1. AgCu3O2 (Cmce), +1% equibiaxial strain in (001): r²SCAN length of lattice vector a 5.841 angstrom, b-axis length 6.910 angstrom, c-axis lattice parameter 8.451 angstrom, mass density 6.436 g/cc, average nearest-neighbor distance 1.887 angstrom, minimum first-shell coordination distance d_min of O 1.826 angstrom
2. SnSTe, sheet: PBEsol average nearest-neighbor distance 2.783 angstrom, geometric thickness (center to center of the outermost atoms) 3.990 angstrom, length of lattice vector a 3.570 angstrom, mean Sn-site bond distance (CN = 6) 2.887 angstrom
3. ordered MoS1.5Se0.5, sheet, under an in-plane biaxial strain of +1.2%: LDA (remark: doubtful) IP 6.10 eV
4. W2Mo2S7Se (Pm), -0.8% biaxial strain in the (001) plane: PET-OMAD-S+D3(BJ) (machine-learned potential) cell volume per atom 16.5 Å3/atom
5. MnP-type nickel germanide: LDA electronic density of states near the Fermi level (within about 0.2 eV) 0.295 states/eV per atom
6. ZrNbNi2 (Pm): PBEsol+SOC electronic density of states near the Fermi level (within about 0.2 eV) 1.090 states/eV per atom, Fermi-surface average of v_F 1.879 10⁵ m/s
7. ScNiSb (F-43m), lattice fixed to that of HoNiSb: r²SCAN net magnetization 0.00 Bohr magnetons per atom
8. ordered Ta0.25Nb0.75N (Pmm2), uniaxial strain ∥ [010]: +3%: CHGNet 0.3.0+D3(BJ) (machine-learned potential) strain energy 8.067 meV atom⁻¹, uniaxial stress (tension positive) 8.376 GPa
9. CoPd5Ge2Si (Pm): PBE cell volume per atom 14.8 Å3/atom
10. LaYAl2O6 (R32): PBE electron effective mass m* 1.30 m_e
11. Ag2CdSiSe4 (I-4): MACE-MPA-0 (machine-learned potential) lowest Γ-point phonon frequency excluding acoustic modes (imaginary reported as negative) 19.70 cm⁻¹
12. Ga4Al4P3As5 (Pm), uniaxial strain ∥ [010]: -0.8%: PBEsol maximum distance from P to its first-shell neighbors 2.387 angstrom, average lateral strain 0.189 %